LiAg2Br3 [Cmmm], (100) surface, 8.4 Å film by DFT-PBEsol -> surface energy 0.17 J/m^2
LiGaO2 [Pna21], (100) surface, 8.1 Å film by DFT-PBEsol -> average nearest-neighbor distance 1.807 angstrom, extent of the slab's atomic coordinates along the surface normal 6.292 angstrom, minimum interatomic distance 1.761 angstrom
monoclinic Sb6SeTe8 [Cm], arsenic substituting for tellurium (As_Te) (site 5 of 5), 12.5% As doping by PBE+D3 -> calculated occupied-unoccupied gap 0.000 eV
TiHfCN [R3m], (11-20) surface, 4.7 Å film by r2SCAN+SOC -> average DOS within approximately ±0.2 eV of the Fermi level 0.318 states/eV per atom
Heusler Ni2MnSn (110) [Fm-3m], 6.3-Å-thick slab by DFT-PBEsol -> net magnetization 1.10 μB/atom
monoclinic In2TeSe [Cm], 2D sheet, 1-layer by r2SCAN+D3(BJ) (remark: doubtful) -> electron affinity χ 4.10 eV
monoclinic WMoS2Te2 [Cm] by DFT (LDA) (remark: doubtful: it includes the strain energy of another functional's geometry) -> formation enthalpy -0.57 eV/atom
orthorhombic La2Ti2O7 [Cmc21], neutral oxygen vacancy defect (Vac_O) (site 3 of 7), supercell of 44 atoms by DFT-PBEsol -> maximum host-atom displacement 0.395 angstrom
hexagonal WN [P63mc], neutral carbon interstitial defect (C_i), in the tungsten-rich limit, using a cell of 36 atoms by PET-MAD-S 1.6 (machine-learned potential) -> defect formation energy 1.52 eV
WMoTe4 [Pmma] by DFT-PBEsol (remark: doubtful: it includes the strain energy of another functional's geometry) -> formation enthalpy -0.08 eV/atom
MgVPO6 [Cm] by DFT (LDA) -> density ρ 3.334 g cm⁻³, average nearest-neighbor distance 1.646 angstrom, lattice constant a 9.344 angstrom, lattice parameter b 3.475 angstrom, c lattice constant 6.359 angstrom, angle β between the conventional lattice vectors a and c 102.6 deg
orthorhombic Ni2GeSi (110) [Pmm2], 9.1-Å-thick slab by DFT-PBE -> E_vac − EF 4.66 eV